TbTmCF2 (space group No. 156) by DFT (r2SCAN) → atomic volume 14.3 Å3/atom
YZn4 (space group Cmcm) by DFT (r2SCAN) → shear modulus G 25.1 GPa, modulus of elasticity 68.7 GPa, Poisson's ratio ν 0.37, mass per unit volume 6.59 g/cm^3, modulus of hydrostatic compression 85.2 GPa, universal anisotropic index 5.0